{"compound": "BNi9Y2", "space_group": "P6/mmm, No. 191", "method": "DFT-r2SCAN", "formation energy per atom [eV atom⁻¹]": -0.4}
{"compound": "Li3O12Pr3W2", "space_group": "Ia-3d, No. 230", "method": "DFT-r2SCAN", "formation energy per atom [eV atom⁻¹]": -2.9}